Calculated properties

crystal & symmetry & system & functional & remark & result & experiment \\
\hline
AlGaS2Se & Cm & - & PBEsol & - & lowest optical phonon at the zone centre (negative if imaginary) 45.34 cm⁻¹ & - \\
Co$_4$Ni$_3$Pd$_3$ & P3m1 & - & SevenNet-l3i5 (machine-learned potential) & - & lowest optical phonon at the zone centre (negative if imaginary) 29.48 cm⁻¹ & - \\
C$_5$NbSi$_3$Ti & P3m1 & uniaxial strain ∥ [0001]: +1% & HSE06 & - & density of states within about 0.2 eV of the Fermi level 0.222 states/eV per atom & - \\
Ga$_2$S$_3$ & I4$_1$md & uniaxial strain ∥ [001]: -2% & HSE06 & - & calculated smallest direct gap 3.801 eV; energy relative to the unstrained cell 1.931 meV/atom; uniaxial stress, positive in tension -1.177 GPa & unstrained Ga2S3 (Cc): band gap 3.2 eV \\
Rh$_3$V & Pm$\bar{3}$m & (001) biaxial strain, ε = -0.8% & PBEsol & doubtful: the average over energy may be far from the value at the Fermi level itself, and can even change the other way & density of states within about 0.2 eV of the Fermi level 0.584 states/eV per atom & - \\
CoRuTa$_2$ & P4/mmm & at 8 GPa & PBEsol & - & density of states within about 0.4 eV of the Fermi level 0.925 states/eV per atom; largest spin moment on one atom 1.078 μB & - \\
Ne & Fm-3m & at 4 GPa & LDA & - & bulk modulus 32 GPa & Ne (fcc, Fm-3m) at ambient pressure: bulk modulus 1.1 GPa (0 K) \\
InSe$_2$Y & C2/c & cell parameters taken from InBiSe$_2$ & WC & - & density of states within about 0.2 eV of the Fermi level 0.329 states/eV per atom & - \\
KCN5O2 & Cc & -1% biaxial strain in the (001) plane & PET-MAD-S 1.6 (machine-learned potential) & - & volume 14.0 Å³/atom & - \\
Co$_5$Fe$_4$ & I4/mmm & - & PBEsol & - & lowest optical phonon at the zone centre (negative if imaginary) 102.0 cm⁻¹ & - \\
GaInS$_5$Te & P1 & - & DSH & - & calculated smallest direct gap 3.127 eV & - \\
CMo$_3$NRu & Imm2 & +1% strain along the [100] axis, no transverse cell relaxation & MACE-MPA-0 (machine-learned potential) & - & energy relative to the unstrained cell 1.551 meV/atom; uniaxial stress, positive in tension 4.115 GPa & - \\
GeI3 & R-3 & -1.5% biaxial strain in the (10-10) plane & PBEsol+D3 & - & calculated smallest direct gap 1.476 eV & - \\
C$_{12}$H$_{14}$N$_4$O$_6$Cd & P$\bar{1}$ & - & rVV10 & - & bulk modulus 17 GPa & - \\
V5RhCd2 & P-4m2 & - & r2SCAN & - & volume 14.8 Å³/atom & - \\
Li3Y3AgCuZn & P-6 & - & mBEEF & - & density of states within about 0.2 eV of the Fermi level 0.890 states/eV per atom & - \\
Au3PO6 & Cmmm & - & HSE06 & doubtful & density of states within about 0.2 eV of the Fermi level 0.142 states/eV per atom & - \\
Mn$_5$WZr$_4$ & P4/mmm & cell parameters taken from Ti$_4$WMn$_5$ & PBEsol & - & density of states within about 0.2 eV of the Fermi level 0.808 states/eV per atom; spin polarisation near the Fermi level -13.73 %; shear modulus (Hill average) 102.3 GPa; Young's modulus (Hill average) 278.1 GPa; elastic constant C11 540.3 GPa; elastic constant C12 228.7 GPa & - \\
Mo$_6$PdRh & Pm$\bar{3}$ & - & PBEsol & without LO-TO splitting & highest zone-center phonon 269 cm-1 & - \\
CsKIn2F6 & R3 & +1.6% biaxial strain in the (10-10) plane & r2SCAN & - & energy relative to the unstrained cell 0.816 meV/atom; mean in-plane stress, positive in tension 0.611 GPa & - \\
Nb$_3$S$_7$TeW & Pm & - & rev-vdW-DF2 & - & volume 20.0 Å³/atom & - \\
Au$_7$Cr & P4/mmm & - & PBEsol+DMFT & - & calculated band gap 0.00 eV & - \\
B2 AlPt & Pm$\bar{3}$m & - & rSCAN & - & mean Fermi velocity 10.88 10⁵ m/s & - \\
As$_4$Si$_3$ & P$\bar{4}$3m & uniaxial strain ∥ [111]: -4.5% & GW (G₀W₀@PBE) & - & calculated band gap 0.54 eV & - \\
Co$_{11}$Si$_5$ & Pm$\bar{3}$m & - & HSE06 & - & magnetic moment 1.05 μB/atom & - \\
Zr6AlSi & P-6m2 & - & r2SCAN & - & density 6.106 g/cm³; mean distance to the nearest neighbour 2.986 Å; lattice constant a 6.147 Å; lattice constant c 5.007 Å; mean distance from the Al site to its 12 nearest neighbours 3.058 Å & - \\
FeMn$_5$ & Amm2 & - & TM & - & density of states within about 0.2 eV of the Fermi level 1.251 states/eV per atom & - \\
CdPd$_7$ & Fm$\bar{3}$m & (110) biaxial strain, ε = +1.2% & HSE06 & - & density of states within about 0.2 eV of the Fermi level 1.088 states/eV per atom; energy relative to the unstrained cell 2.736 meV/atom; mean in-plane stress, positive in tension 2.285 GPa & - \\
CrMo$_4$Si$_3$ & I4/mcm & (100) biaxial strain, ε = +0.5% & MACE-MPA-0 (machine-learned potential) & - & energy relative to the unstrained cell 0.884 meV/atom; mean in-plane stress, positive in tension 2.051 GPa & - \\
Al$_8$IrNiPt$_4$ & P2/m & - & PET-OMat-S (machine-learned potential) & - & formation energy -0.94 eV/atom & - \\
PdTa$_5$ & C2/m & - & HSE06 & - & formation energy -0.17 eV/atom & - \\
SrAu2Ga2 & P4/nmm & - & r2SCAN & - & density of states within about 0.2 eV of the Fermi level 0.421 states/eV per atom & - \\